Calculated properties

PBE+D3 predicts that Bi4Sb in I4/mmm has a D(E) averaged from about 0.2 eV below to about 0.2 eV above E$_F$ of 0.621 states/eV per atom.
MACE-MPA-0 (machine-learned potential) gives ZnSb$_2$ in Pa$\bar{3}$, No. 205 a wavenumber of the lowest-lying optical phonon at the Brillouin zone centre (negative if imaginary) of 10.61 cm-1.